DD-PBE0 on HSE06 geometries gives aluminum incorporated on the tin sublattice (Al$_\text{Sn}$) in rutile SnO$_2$ (P4$_2$/mnm, No. 136) (charge 0, spin 1/2, about C2v symmetry, nucleus: Sn with 6 O at 2.07 to 2.10 Å, 3.67 Å from the atom with the most spin, mean of 2 alike) (remark: the isotropic part lacks core polarization) a ¹¹⁹Sn isotropic hyperfine parameter of 22.1 MHz and an anisotropic ¹¹⁹Sn hyperfine coupling constant b (A∥ = a + 2b) of -0.43 MHz.